DFT results

- one Mo adatom on unsupported graphene with one missing C atom, under 6% biaxial tension, where it lands: r2SCAN+rVV10 net Bader charge of Mo 1.29 e, local magnetic moment on the Mo atom from Hirshfeld partitioning 1.79 μB, M_tot 2 μB, shortest molybdenum–carbon distance 1.96 Å
- Si(110) with a monolayer of H (one on each outermost Si atom), etch step (*Si)SiCl3 → *SiCl + SiCl2(g) (SiCl2 leaving; once the site has reacted with 2 HCl), 1.25 nm² cell: HSE06-D3(BJ)//r2SCAN+rVV10 (remark: its k-points omit Γ, so the gap may be too wide; may include the relief of strain in an etched pit) calculated electronic gap of the thin product slab (surface states included, no gas-phase products present) 2.54 eV, slab HOMO energy vs. vacuum after reaction, with any gas-phase product removed -5.64 eV, vacuum-aligned lowest unoccupied level of the product slab, free of gaseous products -3.09 eV